Calculated properties

When Y3InTe2 [Immm, No. 71] is calculated with r2SCAN+rVV10, the mean interband ε2 from 800 to 2500 nm is 21.
When Ca6IrAu [P-31c] is calculated with r²SCAN, the mean interband ε2 from 800 to 2500 nm is 34.
We ran r²SCAN on Ba2RhAg [P21/m] and found that its mean interband ε2 from 800 to 2500 nm is 24.
We ran r²SCAN on Sr2MgGa4Ge3 [P-4m2, No. 115] and found that its mean interband ε2 from 800 to 2500 nm is 33.
When MgZr5In3 [P6_3/mcm, No. 193] is calculated with r²SCAN, the mean interband ε2 from 800 to 2500 nm is 26.
We ran r²SCAN on Sc5MgCo4 [P4/mmm, No. 123] and found that its mean interband ε2 from 800 to 2500 nm is 23.
When HfZr6In5 [P2/m, No. 10] is calculated with r²SCAN, the mean interband ε2 from 800 to 2500 nm is 43.
We ran r²SCAN on RbKIn2Pb2 [P4mm] and found that its mean interband ε2 from 800 to 2500 nm is 11.
When PtAu5 [Cmmm, No. 65] is calculated with r²SCAN, the mean interband ε2 from 800 to 2500 nm is 12.
We ran r²SCAN on Hf4BC2 [Cmcm, No. 63] and found that its mean interband ε2 from 800 to 2500 nm is 26.
When Pd8Ge2P [C2/m, No. 12] is calculated with r²SCAN, the mean interband ε2 from 800 to 2500 nm is 26.
We ran r²SCAN on PdPt9Cu2 [P4/mmm, No. 123] and found that its mean interband ε2 from 800 to 2500 nm is 70.
When Te [Pm-3m] is calculated with r2SCAN+rVV10, the mean interband ε2 from 800 to 2500 nm is 13.
When CaCo2B2 [I4/mmm, No. 139] is calculated with r²SCAN, the mean interband ε2 from 800 to 2500 nm is 26.
When CeCm4O10 [I4/mmm, No. 139] is calculated with r²SCAN, the mean interband ε2 from 800 to 2500 nm is 4.6.
We ran r2SCAN+rVV10 on InTe [P63/mmc] and found that its mean interband ε2 from 800 to 2500 nm is 10.
We ran r²SCAN on PrPtSn [P-62m, No. 189] and found that its mean interband ε2 from 800 to 2500 nm is 21.
We ran r²SCAN on Y2CoGe3 [Cm, No. 8] and found that its mean interband ε2 from 800 to 2500 nm is 36.
When Ru4RhPt4 [I4/mmm] is calculated with r²SCAN, the mean interband ε2 from 800 to 2500 nm is 126.
We ran r²SCAN on La2GaSn2 [C2/m, No. 12] and found that its mean interband ε2 from 800 to 2500 nm is 26.
We ran r²SCAN on TiRh5Al4 [P4/mmm] and found that its mean interband ε2 from 800 to 2500 nm is 32.
When CaRu2GeSi [I4mm, No. 107] is calculated with r²SCAN, the mean interband ε2 from 800 to 2500 nm is 29.
When BaCu2BSe4 [I-42m, No. 121] is calculated with r²SCAN, the mean interband ε2 from 800 to 2500 nm is 7.2.
When Zr5AuSb3 [P63/mcm] is calculated with r²SCAN, the mean interband ε2 from 800 to 2500 nm is 38.
We ran r²SCAN on Ti2V2C3 [C2/m, No. 12] and found that its mean interband ε2 from 800 to 2500 nm is 33.
We ran r²SCAN on Pd8Zn2Si [Immm, No. 71] and found that its mean interband ε2 from 800 to 2500 nm is 40.
When Mg2HfFeRh4 [P4/mmm, No. 123] is calculated with r²SCAN, the mean interband ε2 from 800 to 2500 nm is 36.
We ran r²SCAN on Ni3RuGe2 [Pmc2_1, No. 26] and found that its mean interband ε2 from 800 to 2500 nm is 44.
We ran r²SCAN on Zr9Cu2P4 [P4/mbm, No. 127] and found that its mean interband ε2 from 800 to 2500 nm is 34.
We ran r²SCAN on YCo2 [P6/mmm] and found that its mean interband ε2 from 800 to 2500 nm is 25.
We ran r²SCAN on RhPt2Ge4 [C2/m, No. 12] and found that its mean interband ε2 from 800 to 2500 nm is 30.
When HfNb2Sb [Cmcm, No. 63] is calculated with r²SCAN, the mean interband ε2 from 800 to 2500 nm is 40.